Calculated properties

GeNi$_{5}$ (Cmme) by MACE-MPA-0 (machine-learned potential) (remark: without LO-TO splitting) -> highest optical phonon frequency at Γ 272 cm^-1